First-principles data

Crystal  Symmetry  Case  Theory  Remark  Result
Co7Mn(0001) slab  P-6m2  -  r2SCAN  on the MnCo3 side of (0001), C next to Co, O to Co and Mn  r2SCAN energy of CO2 fragments coadsorbed on neighboring sites -1.17 eV
SbAsSe3  Pnma  -  r2SCAN  -  mean atomic volume 27 Å³/atom
CrN2  P6_3/mmc  Mg_i center  r2SCAN  may include the filling of a band, with the framework broken  E_bind (single Mg interstitial) -6.37 eV
RbSbF5  P1  -  r2SCAN+rVV10  -  modulus of rigidity 9 GPa; tensile modulus 23 GPa
NaInSe2  R-3m  -  HSE06  -  calculated electronic band gap 1.9 eV
ilmenite-type MnGeO3  -  -  HSE06 (on a learned potential's structures, which DFT didn't relax again where its forces were small, with any size correction from that potential's own relaxations, and in HSE06's lattice)  -  Em (Cu_i, lowest-barrier path, HSE06) 0.905 eV
SrAs2S4  P1  -  r2SCAN+rVV10  -  density 3.41 g cm⁻³; formation energy with respect to competing phases 63 meV/atom; cohesive energy 3.70 eV atom⁻¹
pavonite (Bi3AgS5)  -  -  the study of doping limits (r2SCAN+rVV10, against HSE06's band edges)  -  n-type Fermi-level pinning position below the conduction band edge 0.42 eV; E_pin(p-type) − E_VBM 0.36 eV; max(n-type doping limit below CBM, p-type doping limit above VBM) 0.42 eV
PdLi(10-13) slab  P-6m2  -  r2SCAN  -  γ_surf 1.2 J/m²
xenotime YPO4(100) slab  -  -  band alignment (HSE06, as a correction to r2SCAN)  -  HSE06 conduction band offset relative to GaAs 2.98 eV; HSE06 valence band offset (hole barrier) from GaAs 3.51 eV; limiting band-offset barrier for carriers from GaAs at the most stable face (HSE06) 2.98 eV
Ti3O2  R-3c  -  r2SCAN  -  net magnetic moment μ 0.0 μB per atom
alpha-WB  I41/amd  dilute P solute  r2SCAN  -  dilute heat of solution of P 2.00 eV; phosphorus solution energy E_sol at saturation 2.81 eV; lattice volume change per dissolved phosphorus atom 6.4 Å3